## wurtzite GaN in which Be replaces 8.33% of the cations and O replaces 8.33% of the anions, no applied stress, one SQS realization with cell contents Ga44Be4N44O4, uniformly poled (one domain)
HSE06 results
remark: not checked against measurements
elastic constant C11: 307 GPa
elastic constant C12: 98 GPa
elastic constant C13: 78 GPa
elastic constant C33: 387 GPa
elastic constant C44: 95 GPa

## wurtzite AlN doped with 33.3% Gd on the cation sites, (0001) film, -2% biaxial strain, one Al32Gd16N48 SQS, single-domain
r2SCAN results
remark: not checked against measurements
elastic constant C11: 251 GPa
elastic constant C12: 132 GPa
elastic constant C13: 124 GPa
elastic constant C33: 266 GPa
elastic constant C44: 54 GPa